Calculated properties

HSE06 on r²SCAN geometries predicts that an O atom (bonded to 1 In, 1 Ga and 2 Zn at 1.89 to 2.25 Å) in low-density a-InGaZnO4 model with ρ = 4.75 g·cm⁻³ (pristine structure from quench run 8) (remark: such values missed their lab check; a learned potential made the glass) has an electric quadrupole coupling constant C_Q of the O-17 nucleus of 3.49 MHz.